DFT results

We ran DFT-r2SCAN on perovskite LuGaO3 (Pnma) and found that its b-axis hole mass mh,b is 4.2 m₀, its mh* along a is 9.2 m₀ and its hole effective mass along c is 17 m₀. When Ba2NiMnClF7 (P2_1/m) is calculated with r2SCAN+U, the b-axis hole mass mh,b is 4.0 m₀. We ran r2SCAN+rVV10 on CsAg2BiCl6 (R3) and found that its m* of holes parallel to the (001) plane is 1.9 m₀ and its hole effective mass along c is 1.2 m₀. When RbHf2(PO4)3 (R-3c) is calculated with DFT-r2SCAN, the m* of holes parallel to the (001) plane is 2.4 m₀ and the hole effective mass along c is 6.9 m₀. We ran r2SCAN+rVV10 on Ba3Te2Se (P-3m1) and found that its m* of holes parallel to the (001) plane is 0.70 m₀ and its hole effective mass along c is 0.97 m₀. We ran r2SCAN+rVV10 on C28H32N2Si2 (P-1) and found that its hole effective mass at 23° from [1−10] is 1.5 m₀ and its hole effective mass at 4° from [110] is 7.6 m₀. When BaY2O4 (Cmcm) is calculated with DFT-r2SCAN, the mh* along a is 2.7 m₀, the b-axis hole mass mh,b is 3.0 m₀ and the hole effective mass along c is 6.6 m₀. When CsTaPS6 (P2_1/c) is calculated with r2SCAN+rVV10, the valence-band hole effective mass at an angle of 4° to a is 1.7 m₀, the b-axis hole mass mh,b is 6.7 m₀ and the hole effective mass at 4 degrees from the direction perpendicular to the ab plane is 8.1 m₀. We ran r2SCAN+rVV10 on Rb3GaS3 (C2/m) and found that its hole effective mass at 8° from [101] is 3.8 m₀, its b-axis hole mass mh,b is 8.7 m₀ and its hole effective mass at 16° from [10−1] is 15 m₀. When CsZnCrSe3 (P2_1/m) is calculated with r2SCAN+rVV10, the mh* (3° from a*) is 0.90 m₀, the b-axis hole mass mh,b is 1.9 m₀ and the effective mass of holes at 3° to the c-axis is 3.3 m₀. We ran DFT-r2SCAN on La2PtO2 (I4/mmm) and found that its m* of holes parallel to the (001) plane is 0.35 m₀. When CaMn2Sb2 (P-3m1) is calculated with r2SCAN+rVV10, the m* of holes parallel to the (001) plane is 0.31 m₀ and the hole effective mass along c is 1.2 m₀. When SrCo2V2O8 (I4_1cd) is calculated with r2SCAN+U, the m* of holes parallel to the (001) plane is 21 m₀ and the hole effective mass along c is 8.7 m₀. We ran r2SCAN+U on K3FeV2O8 (P-3m1) and found that its m* of holes parallel to the (001) plane is 2.7 m₀ and its hole effective mass along c is 3.0 m₀. When Ag2CoV2S6 (C2/m) is calculated with DFT-r2SCAN, the effective mass of holes at 23° to the c-axis is 3.3 m₀, the hole effective mass at 13° from [101] is 7.3 m₀ and the b-axis hole mass mh,b is 10 m₀. We ran r2SCAN+rVV10 on Rb3PaNp3S8 (R-3m) and found that its m* of holes parallel to the (001) plane is 12 m₀. When Ca3C3Se (P-6m2) is calculated with DFT-r2SCAN, the m* of holes parallel to the (001) plane is 0.83 m₀ and the hole effective mass along c is 0.88 m₀. When TlCrCl3 (Pnma) is calculated with r2SCAN+U+rVV10, the b-axis hole mass mh,b is 1.6 m₀. When BiScF6 (R-3) is calculated with DFT-r2SCAN, the m* of holes parallel to the (001) plane is 1.3 m₀ and the hole effective mass along c is 1.6 m₀. When C9H10N4O4 (P-1) is calculated with r2SCAN+rVV10, the hole effective mass at 13° from [101] is 4.7 m₀, the effective mass of holes at 6° to the ac-plane normal is 13 m₀ and the mh* (24° from a*) is 28 m₀. We ran DFT-r2SCAN on Sr2(BO3)Br (P-3m1) and found that its m* of holes parallel to the (001) plane is 1.1 m₀. We ran r2SCAN+rVV10 on K3AgSe2 (R-3c) and found that its m* of holes parallel to the (001) plane is 9.9 m₀ and its hole effective mass along c is 2.6 m₀. We ran r2SCAN+rVV10 on KCuAu2S2 (C2/m) and found that its valence-band hole effective mass at an angle of 8° to a is 0.36 m₀, its b-axis hole mass mh,b is 0.49 m₀ and its hole effective mass at 8 degrees from the direction perpendicular to the ab plane is 1.1 m₀. When Cs3AgCo2Br8 (P-3m1) is calculated with r2SCAN+U+rVV10, the m* of holes parallel to the (001) plane is 1.4 m₀ and the hole effective mass along c is 49 m₀.